Simulation summary

Within RPBE ΔSCF on r²SCAN+rVV10 geometries, a surface Ru atom (bonded to 9 Ru, and to N of the adsorbate; 0.1 Å above the adsorbate-free surface's top heavy atom) beside intact adsorbed MeNH2 on adsorbate-free Ru(0001) (θ = 0.99 nm⁻²) (remark: its lab check passed, but had no case like this) is found to have a core-level Ru 3d5/2 binding energy (from the Fermi level, calibrated to one measured line) of 279.85 eV and a core-level Ru 3d5/2 binding-energy shift (relative to the substrate's own line) of -0.15 eV.
Co(PF3)2* → Co(PF3)* + PF3* on Co(0001) was studied in RPBE//rev-vdW-DF2 (remark: this method puts whole depositions too far uphill; a bond is so stretched that an adsorbate may be little more than its pieces; a ligand is bound by another atom than usual), where its reaction energy (each species adsorbed separately) equals -0.32 eV.
Within r²SCAN on HSE06 geometries, the O_N–V_Si pair in Si2N2O (disilicon dinitride oxide) [Cmc21] (charge 0, spin 1/2, about C1 symmetry, nucleus: N with 1 N at 1.39 Å and 2 Si at 1.79 to 1.89 Å, 1.39 Å from the atom with the most spin) is found to have a quadrupole coupling eQVzz/h of ¹⁴N of 4.51 MHz and a net spin on the atom (in its Voronoi cell) of 0.324 electrons.
Within RPBE//rev-vdW-DF2, RuO4 on the CH3-modified RuAl(100) slab (aluminum termination, initial CH3 surface density 2.8 per nm²) (in-plane cell area 1.07 nm²) (remark: the same calculation in rev-vdW-DF2 missed its lab check on clean surfaces; the surface itself rearranges) is found to have an adsorption energy (negative if bound) of -5.76 eV and a change in adsorption energy from the clean surface (positive if weaker) of 0.47 eV.
Within r2SCAN, Mg3Au [P-3c1] (DFT-r2SCAN optimised crystal structure) is found to have a ballistic conductance per area (across the (0001) plane) of 0.401 ×10¹⁵ S/m², a ballistic conductance per area (across the (10-10) plane) of 0.470 ×10¹⁵ S/m², a ballistic conductance per area (across the (11-20) plane) of 0.484 ×10¹⁵ S/m² and a ballistic conductance per area (across the (10-11) plane) of 0.460 ×10¹⁵ S/m².
the aqueous oxidation of the Si-C bond of Si(OSiH3)3-CH3 (a cluster model of a low-k organosilicate) by H2O2 (3 further explicit waters, etchant at 1 mol/L, an alternative to the lowest path found, one-step oxidation) was studied in PBE0-D3(BJ)/SMD//B3LYP-D4 (remark: this method missed its lab check), where its Gibbs energy barrier at 25 °C (largest rise from the reactants or any minimum reached first) equals 161.7 kJ/mol.
The initial uptake of MoO2Cl2 after the inhibitor ethanol (100 Pa; a layer with a one-molecule gap in each cell wherever it stays) on clean Mo(110) vs. amorphous Ta2O5 with 4.7 OH/nm² (precursor pressure of 10 Pa) was studied in transition-state theory on optB88-vdW//r²SCAN+rVV10 (no better than guessing on published processes) (remark: r2SCAN+rVV10 missed its lab check on sticking probabilities; first steps on ideal surfaces, not a film's selectivity; one patch of a glass that a learned potential made; the limits are for a further step that takes 1 s or no time; the slab has a lower form; this approach missed its lab check on selectivity; uptake on Mo(110) is rough; uptake on Ta2O5 is rough), where its lower limit of log10 of the uptake rate on Mo(110) over that on Ta2O5 (400 °C) equals 0.1 and its upper limit of log10 of the uptake rate on Mo(110) over that on Ta2O5 (400 °C) equals 1.2.
Ir_Al at the (111) intrinsic stacking fault in Al (aluminum) [Fm-3m] was studied in PBEsol on rescaled r²SCAN geometries (VASP) (remark: not checked against measurements; a relaxation didn't converge; the reference site may not be converged), where its segregation energy (on the site nearest the fault plane, negative if bound) equals 0.097 eV and its segregation energy (on the lowest site near the fault, negative if bound) equals -0.084 eV.
Within r2SCAN, a Ga atom (neighbours O at 1.85, 1.87 and 1.89 Å; H at 1.63 Å; nearest metal Ga at 2.81 Å; 1.63 Å from the defect) at an O vacancy holding one H (charge +1; as H on metal; the missing O was bonded to 1 Ga and 2 Zn; nearest metals Ga at 1.8 Å, Zn at 2.1 Å, Zn at 2.8 Å, In at 3.1 Å and Ga at 3.7 Å) in amorphous InGaZnO4 of low density (4.75 g/cm³) (remark: not checked against measurements; a learned potential made the glass; without the cell's charged background, about 0.2 eV higher per unit of positive charge; with the core hole its sign may differ) is found to have an initial-state Ga 1s binding-energy shift (relative to its element's mean in the defect-free film) of 1.10 eV and an initial-state Ga 1s binding-energy shift (relative to the same atom without the defect) of 0.71 eV.
Within optB88-vdW//rev-vdW-DF2, SiH3Br* → SiH3* + Br* on the Si-terminated tetragonal MoSi2(112) surface (remark: not checked against measurements) is found to have a reaction energy (each species adsorbed separately) of -1.22 eV.
A Zr atom (bonded to 6 O at 2.04 to 2.45 Å and 1 Pt at 2.81 Å; 2.8 Å into the amorphous ZrO2 from the electrode's outer plane) in a stack of Pt(111)/a-ZrO2/Pt(111) was studied in PBEsol ΔSCF on r²SCAN geometries (remark: atoms' shifts narrowly missed their lab check; one small model of the interface; the oxide's binding energies are probably too high), where its difference of the Zr 3d binding energy from that of gaseous ZrF4 (the solid's counted from the Fermi level, and the gas's from the vacuum level) equals -9.65 eV.
The reaction Ru(EtCp)2 → C14H17Ru* + H* (by C-H scission; Ru(EtCp)2 = bis(ethylcyclopentadienyl)ruthenium) at a full inhibitor layer of butylphosphonic acid (bound by BuPO3H2 → PC4H10O3* + ½ H2; 5.9 per nm²), less one molecule per cell, on clean molybdenum (110) surface (1.54 nm² surface unit cell, gas-phase pressure of 10 Pa) was studied in transition-state theory on rev-vdW-DF2//r²SCAN+rVV10 (remark: not checked against measurements; a structure isn't fully relaxed; from a constrained structure, not a true saddle; the final products' energy is unknown; the reference layer relaxed to a lower form; with estimated vibrations), where its log10 of the net rate per site in s⁻¹, ignoring competing reactions (150 °C) equals -46.4, its log10 of the net rate per site in s⁻¹, ignoring competing reactions (250 °C) equals -37.8 and its log10 of the net rate per site in s⁻¹, ignoring competing reactions (350 °C) equals -31.9.
Within r2SCAN, w-AlN:Sb with Sb at 33.3% of cation sites (unstressed single-domain crystal, disorder represented by a single Al32Sb16N48 quasirandom cell) (remark: not checked against measurements; the gap is narrow, which makes responses unsure) is found to have an elastic constant C11 of 242 GPa, an elastic constant C12 of 94 GPa, an elastic constant C13 of 79 GPa, an elastic constant C33 of 258 GPa and an elastic constant C44 of 74 GPa.
the aqueous cleavage of the Si-O bond of Si(CH3)3-OSi(OH)3 (a cluster model of a silylated oxide or low-k film) by HF with H3O⁺ (extra explicit H2O: 3, etchant: 1 mol/L, preassociated, pathway: direct, no adduct) was studied in ωB97M-V/SMD//B3LYP-D4 (remark: this method missed its lab check; the change with temperature is unreliable), where its Gibbs energy barrier at 80 °C (largest rise from the reactants or any minimum reached first) equals 101.7 kJ/mol and its log10 of the Eyring rate per bond in s⁻¹ (80 °C, 1 mol/L of preassociated etchant) equals -2.2.
Within r2SCAN, an O atom (bonded to 4 In; 1.66 Å from the defect) at interstitial H (charge +1; as a hydroxyl; nearest metals Zn at 2.4 Å, In at 2.5 Å, Zn at 2.6 Å, In at 2.6 Å and In at 2.7 Å) in amorphous In-Zn oxide (In:Zn = 1:1) (remark: not checked against measurements; a learned potential made the glass; without the cell's charged background, about 0.2 eV higher per unit of positive charge; with the core hole its sign may differ) is found to have an initial-state O 1s binding-energy shift (relative to its element's mean in the defect-free film) of -0.13 eV and an initial-state O 1s binding-energy shift (relative to the same atom without the defect) of 0.03 eV.
Within r²SCAN+rVV10, the reaction O-H* + HfCl4 → O-HfCl3* + HCl at a full inhibitor layer of (dimethylamino)trimethylsilane (bound by SiMe3(NMe2) + H* → SiC3H9* + C2H7N; 3.4 per nm²), less one molecule per cell, on amorphous TiO2 surface bearing 4.1 OH groups per nm² (A = 1.46 nm² per cell) (remark: one patch of a glass that a learned potential made) is found to have a Bader charge of the reacting H atom at the transition state of 0.46 e, a Bader charge of the reacting Hf atom at the transition state of 2.53 e and a Bader charge of the reacting Cl atom at the transition state of -0.50 e.
Hexanethiol adsorbed on amorphous HfO2 surface bearing 6.7 OH groups per nm² (A = 1.19 nm² per cell) was studied in HSE06-D3(BJ)//r²SCAN+rVV10 (remark: not checked against measurements; one patch of a glass that a learned potential made), where its molecular adsorption energy (negative if bound) equals -1.46 eV.
the formation of [Sb(C6H6O7)(OH)] from [Sb(OH)3] and C6H8O7 in aqueous solution with release of 2 H2O (ligand, in any protonation state: citrate) was studied in DLPNO-CCSD(T)/CBS//B3LYP-D4 plus ωB97M-V/SMD solvation with no outer waters (remark: not checked against measurements, and ωB97M-V/SMD's mean absolute error on binding constants is 8.1 log units), where its log10 of the equilibrium constant at 25 °C equals 4.4.
SrZn5 [Pnma] (r2SCAN structure, axes b < c < a) was studied in r²SCAN + SOC + Boltzmann transport with a constant relaxation time (remark: the same calculation in r2SCAN missed its lab check on Hall coefficients for a constant mean free path; a component's sign depends on the scattering that is assumed), where its ordinary weak-field Hall coefficient at 295 K (negative if electron-like) (field along a) equals 1.25 ×10⁻¹⁰ m³/C, its ordinary weak-field Hall coefficient at 295 K (negative if electron-like) (field along b) equals -0.058 ×10⁻¹⁰ m³/C, its ordinary weak-field Hall coefficient at 295 K (negative if electron-like) (field along c) equals -0.729 ×10⁻¹⁰ m³/C and its ordinary weak-field Hall coefficient at 295 K (negative if electron-like) (averaged over directions) equals 0.156 ×10⁻¹⁰ m³/C.
Within r²SCAN on r²SCAN+rVV10 geometries, a Cl atom (in ClHSi; bonded to Si, and to Ir of the surface) of reacted SiH2Cl2 (split into ClHSi (on Ir and O), OH (with O from the slab, with no bond to the surface) and Cl (on Ir)) on Ir(111), with a quarter layer of O in fcc hollows (2×2) (coverage 0.98 per nm²) (remark: other products may be lower) is found to have a Bader charge of Cl (ground state) of -0.58 e, a Bader charge of Cl (with the core hole, counting its charge) of -0.03 e and an adsorbate's gain of Bader electrons with the core hole (which overstates the charge transfer) of 0.66.
the reactant complex of the gas-phase protolysis Ir(EtCp)(chd) + HCOOH → Ir(HCOO)(chd) + EtCpH (singlet; EtCpH: 1-ethylcyclopentadiene, chd: 1,3-cyclohexadiene) was studied in ωB97X-D3(BJ), where its Ir-C distance (bond that the reaction breaks) equals 2.19 Å, its Ir-C Mayer bond order (bond that the reaction breaks) equals 2.09, its H-O distance (bond that the reaction breaks) equals 0.99 Å, its H-O Mayer bond order (bond that the reaction breaks) equals 0.88, its Ir-O distance (bond that the reaction forms) equals 3.52 Å and its Ir-O Mayer bond order (bond that the reaction forms) equals 0.00.
Ce-substituted Hf0.5Zr0.5O2 with the tetragonal P42/nmc structure and an Ce cation fraction of 25% (cell and ions relaxed to zero stress, single Hf12Zr12Ce8O64 SQS cell) was studied in r²SCAN+rVV10, where its volume per cation site equals 35.11 Å³.
The reaction C3H7Cl2Si* + H2 → C3H8Cl2Si + H* at a full inhibitor layer of trichloro(propyl)silane (bound by Si(nPr)Cl3 + H* → SiC3H7Cl2* + HCl; 2.6 per nm²) on NH2/NH-terminated amorphous Si3N4 (4.3 NH2/nm², 4.3 NH/nm²) (1.16 nm² surface unit cell, gas-phase pressure of 10 Pa) was studied in transition-state theory on optB88-vdW//r²SCAN+rVV10 (remark: r2SCAN+rVV10 missed its lab check on layers' densities and losses; a higher saddle may lie on the way; its edge-sharing tetrahedra may be unusually reactive; one patch of a glass that a learned potential made; the loss may only thin the layer; the slab has a lower form), where its log10 of the net rate per site in s⁻¹, ignoring competing reactions (150 °C) equals -22.3, its log10 of the net rate per site in s⁻¹, ignoring competing reactions (250 °C) equals -17.5, its log10 of the net rate per site in s⁻¹, ignoring competing reactions (350 °C) equals -14.3 and its log10 of the net rate per site in s⁻¹, ignoring competing reactions (450 °C) equals -12.0.
the isolated neutral Ga–Pt diatomic system (lowest electronic state found, unrestricted calculation) was studied in scalar-relativistic Hartree-Fock (remark: unlike r2SCAN's), where its net number of unpaired spins (0.9 Å apart) equals 3 and its net number of unpaired spins (1 Å apart) equals 3.
the La_Hf point defect in Pca21-HfO2, located at the 90° domain wall (head-to-tail configuration, wall plane (011)) ((a,c,b) twin with b and c interchanged, q = -1, defect site (0.5, 0.5, 0) in the nonpolar reference cell, 1 defect per 74 Å² of DW, DW migration with each O staying inside its cation tetrahedron) was studied in r²SCAN on r²SCAN+rVV10 geometries (remark: not checked against measurements; the periodic cell distorts the wall's potential step; the wall slides freely from some places; uncorrected for its images' field, which can attract the wall), where its highest overall climb for the wall to pass the defect (easier direction) equals 0.455 eV and its highest overall climb for the wall to pass the defect (harder direction) equals 0.526 eV.
Within RPBE, V_Al on the Ca-terminated C15 Al2Ca(311) surface (ideal bulk truncation, energetically most favorable termination) (remark: the same calculation in r2SCAN missed its lab check on pure metals' adatoms; a lower path may exist; this ideal face wouldn't be stable in equilibrium) is found to have a migration barrier (across [0-11]) of 1.54 eV and an activation energy of diffusion, formation plus migration (across [0-11], stoichiometric crystal at 300 °C) of 1.75 eV.
Within ωB97M-V//ωB97X-D3(BJ), gaseous InCl2(NEt2) (name: dichloro(diethylamido)indium) (remark: not checked against measurements; the ion is at best metastable) is found to have an adiabatic ionization energy of 7.74 eV.
Within HSE06-D3(BJ)//r²SCAN+rVV10, the reaction PHC(CH3)3* → PC(CH3)3* + H* (decomposition of an adsorbed fragment; the group's H moves to a surface Si atom that is three or more bonds from its site, and its P atom bonds to a surface Si atom that is two bonds from its site) at the two atoms of one dimer (Si-PHC(CH3)3 and Si-H) on clean Si(001)-(2×1) apart from the reaction site (A = 2.36 nm² per surface cell) (remark: r2SCAN+rVV10 missed its lab check on barriers) is found to have an activation barrier of 1.12 eV and a reverse barrier of 1.38 eV.
A free-standing 2.98 nm thick (100) film of Ta [Im-3m] (18 atomic layers, 300 K, current along [001]) was studied in PBEsol on rescaled r²SCAN geometries (remark: not checked against measurements), where its ballistic conductance per width (Fermi level shifted by -0.2 eV) equals 63.8 G₀/nm, its ballistic conductance per width (Fermi level shifted by -0.1 eV) equals 58.8 G₀/nm, its ballistic conductance per width (Fermi level shifted by +0.1 eV) equals 48.7 G₀/nm and its ballistic conductance per width (Fermi level shifted by +0.2 eV) equals 45.5 G₀/nm.
Within r2SCAN, an O atom (bonded to 2 In, 1 Ga and 1 Zn; 2.65 Å from the defect) at interstitial H (charge -1; as H on metal; nearest metals Ga at 1.6 Å, Ga at 2.0 Å, Zn at 2.6 Å, Zn at 3.1 Å and In at 3.3 Å) in a-InGaZnO (In:Ga:Zn = 2:1:3) (remark: such values missed their lab check; a learned potential made the glass; usually not the lowest form at this charge) is found to have a quadrupole coupling C_Q of ¹⁷O of 2.21 MHz and a field-gradient asymmetry η of 0.38.
the Al surface vacancy on Al-terminated D0_22-Al3Hf(112) (terminating atoms displaced, lowest energy found at the periodicity of the truncated bulk) was studied in r2SCAN (remark: not checked against measurements; its lowest form is Hf vacancy plus Hf on Al's site), where its Vineyard attempt frequency (along [11-1]) equals 85 THz and its magnitude of the saddle's imaginary frequency (along [11-1]) equals 3.8 THz.
the aqueous-phase oxidation of In(OH)2(H2O)-PH2 (a model cluster for InP) with Cl2 at the In-P bond (reactants plus 3 explicit H2O, etchant conc. 1 M, multistep oxidative route) was studied in r²SCAN-D4/SMD//B3LYP-D4 (remark: this method missed its lab check; rough, as its top isn't a saddle; the metal has fewer neighbors than in many solids, so may react far more easily than its film; the metal may hold too few waters; ωB97M-V's barriers on metals are below measured ones), where its Gibbs energy barrier at 25 °C (largest rise from the reactants or any minimum reached first) equals 13.9 kJ/mol and its log10 of the Eyring rate per bond in s⁻¹ (25 °C, 1 mol/L of etchant) equals 10.4.